First-principles data

Compound, Space group, System, Method, Remark, Result
amorphous ternary oxide containing gallium and zinc in a mole ratio of 5 to 1, -, "O atom (bonded to 3 Ga; 3.62 Å from the defect) at interstitial H (charge +1; as a hydroxyl; nearest metals Ga at 2.4 Å, Zn at 2.6 Å, Ga at 2.6 Å, Zn at 3.1 Å and Ga at 3.1 Å)", LAK on r2SCAN geometries, such values missed their lab check; a learned potential made the glass; includes a lasting rearrangement of the glass, ¹⁷O C_Q 5.99 MHz
hexagonal TaB₂ (tantalum diboride), P6/mmm, "one F atom captured by the Ta monovacancy, F coordinated by 1 B, host B off-site, including the vacancy formation energy, μ_F from F₂(g), μ_Ta of elemental Ta", DFT-r2SCAN, "not checked against measurements; the real crystal is probably full of vacancies, unlike this ideal one", energy of solution ΔE_sol (ZPE not included) -0.29 eV; E_sol (with ZPE) -0.22 eV
polar o-Hf₀.₅Zr₀.₅O₂ co-doped on the cation sublattice with Al (6.25%) and W (3.12%), -, "zero external stress, single Zr₁₅Hf₁₄Al₂WO₆₄ SQS cell, concerted ferroelectric switching by O migration across the cation layers via Pbcm", DFT-PBEsol, the same calculation in r2SCAN+rVV10 missed its lab check; real films switch at far lower fields, "E_c,int from the path's maximum slope, forward direction 15.2 MV/cm; intrinsic coercive field for backward switching, from the steepest slope of the energy path 15.6 MV/cm"
beta-silicon nitride, -, "Fe in an interstitial position (Feᵢ), minimum-energy configuration at every charge state", DFT-r2SCAN, not checked against measurements, transition level ε(+/0) measured from the VBM 3.63 eV; pressure coefficient of the (+1/0) charge transition level with respect to the valence band edge -2 meV/GPa; pressure coefficient of E_C − ε(+1/0) 16 meV/GPa
α-cristobalite SiO2(101) with 4.9 single silanols per nm², -, "band of the Si-O stretch of O bonded to Mo and Si (mixed with the rock of CH3 bonded to N; one mode per cell) at the reacting site after the step O-H* + Mo(NtBu)2(NMe2)2 → O-Mo(NtBu)2(NMe2)* + HNMe2, 1.6 nm² cell", r2SCAN+rVV10, not checked against measurements; the product may have lower forms, absolute IR intensity A per cell (E-field perpendicular to the surface) 290 km/mol
"one O atom on a free-standing h-BN sheet, one layer thick, with a 21.8° tilt boundary of pentagonal and heptagonal rings containing B–B bonds", -, "the relaxed defect's faces differ, one named the top side", r2SCAN+rVV10, "r2SCAN+rVV10 missed the one such barrier measured; bonds of the sheet break open; only between two bound sites, not for getting free; leaving the opening costs more", top-to-bottom penetration barrier from the landing site 2.24 eV; below-to-above crossing barrier from the landing site 1.30 eV
amorphous ternary oxide containing indium and gallium in a mole ratio of 1 to 5, -, "O atom (neighbours Ga at 1.84 Å (which has 4 O), In at 2.13 Å (5 O), In at 2.18 Å (6 O); 2.51 Å from the defect) at an O vacancy (charge 0; the missing O was bonded to 1 In and 2 Ga; nearest metals Ga at 1.5 Å, Ga at 1.7 Å, In at 2.2 Å, Ga at 3.5 Å and Ga at 3.6 Å), 1 eV line broadening, absolute energy scale set by the measured peak of ZnO", LAK with a full core hole on r2SCAN geometries, not checked against measurements; a learned potential made the glass, "O K-edge absorption intensity at the top of peak 1 of 3 (as a cross section) 1.28 Mb; peak absorption cross section at the oxygen K edge (2nd peak out of 3) 0.76 Mb; O K-edge XAS peak height (absolute cross section, 3rd of 3 peaks) 0.67 Mb"
monoclinic (P21/c) Hf0.5Zr0.5O2 with La on 12.5% of the cation sites and Mo on 6.25% of the cation sites, -, "stress-free, one quasi-random Hf13Zr13La4Mo2O64 cell", r2SCAN+rVV10, not checked against measurements; the monoclinic phase is strongly distorted, short lattice constant of the pseudocubic cell 5.153 Å; middle pseudocubic lattice parameter 5.205 Å; longest pseudocubic lattice parameter 5.464 Å
4H-silicon carbide, -, "C self-interstitial paired with O in an interstitial position (Cᵢ–Oᵢ), 4H polytype, charge -2, on the C site with 4 Si at 1.88 to 1.90 Å, atom: Si with 1 O at 1.86 Å and 5 C at 1.86 to 2.36 Å, 1.9 Å from the defect", HSE06 ΔSCF on r2SCAN geometries, such values missed their lab check; the frozen core may make Si's shifts 10 to 20% too large, silicon 2p core-electron binding energy minus its value at the same site in the defect-free lattice -1.05 eV; ΔE_B(Si 2p) relative to the perfect-crystal Si site average -1.03 eV
ZnSe (zinc selenide), -, "missing Zn atom (V_Zn), minimum-energy configuration at every charge state", DD-r2SCAN, not checked against measurements, "triply degenerate eigenvalue of the elastic dipole tensor (q = -2, E_F = E_v, > 0 for dilatation of the crystal) -5.0 eV"
Si (silicon), -, "Pt substitutional paired with a Te substitutional (Pt_Si–Te_Si), minimum-energy configuration at every charge state", DFT-HSE06, -, transition level ε(2+/+) measured from the VBM 0.27 eV; pressure coefficient of the (+2/+1) charge transition level with respect to the valence band edge 0 meV/GPa; pressure coefficient of E_C − ε(+2/+1) -18 meV/GPa
monoclinic (P21/c) Hf0.5Zr0.5O2 with K on 6.25% of the cation sites and compensating vacancies on 4.69% of the O sites, -, "stress-free, one quasi-random Hf15Zr15K2O61 cell", DFT-r2SCAN, not checked against measurements; a more distorted form of the stress-free polar phase is lower, total energy difference with respect to the polar Pca2_1 polymorph -41.3 meV per formula unit